{"formula": "hexagonal HgO", "sg": "P3121", "case": "scheme: MBD-FI, parts: chains", "xc": "HSE06+TS (on r2SCAN+D4's structures)", "binding energy of chains in HSE06+TS [meV/Å]": 208}